Computed values

## a-SiO₂ functionalized with OH at 4.1 groups/nm², Si atom (in C4H12NSi; bonded to 2 H and N, and to O of the surface) of the adsorbed product of the step O-H* + SiH2(NEt2)2 → O-SiH2(NEt2)* + HNEt2, θ = 0.69 nm⁻²
PBEsol ΔSCF on r²SCAN+rVV10 geometries results
remark: not checked against measurements; one small patch, and a learned potential made the glass; the surface is metastable, as it has a lower form; the product may have lower forms
core-level Si 2p3/2 binding-energy shift (relative to Si bonded to 2 H and 2 N in gaseous SiH2(NEt2)2): 1.26 eV

## 0.25 ML O(hcp)/Ru(0001)-(2×2), Si atom (bonded to N and 3 C) of intact adsorbed trimethyl(pyrrolidino)silane, θ = 0.99 nm⁻²
PBEsol ΔSCF on r²SCAN+rVV10 geometries results
remark: not checked against measurements; the hole is probably overscreened in this small cell
core-level Si 2p3/2 binding-energy shift (relative to Si bonded to N and 3 C in gaseous SiMe3(NC4H8), after adding the adsorbate-free surface's work function): 0.06 eV